hexagonal Cu₃BrCl₃ (No. 176) | r2SCAN+U+rVV10 | magnetisation: 0.022 T | spin polarisation at Fermi level: -15 %
monoclinic PuCaNa₂Br₈ (No. 10) | r2SCAN+rVV10 | magnetisation: 0.12 T